First-principles data

According to SevenNet-l3i5 (machine-learned potential), Cu2BeMgF8 in P-1 has a K0 of 80 GPa.
According to DFT-PBEsol, PdTi5 in P4/mmm has a K0 of 130 GPa.
At the PET-OMat-S (machine-learned potential) level, Pb4NiIr in P4/mmm shows a K0 of 65 GPa.
At the DFT-PBEsol level, BaSrCuAs2 in Cmc21 shows a K0 of 46 GPa.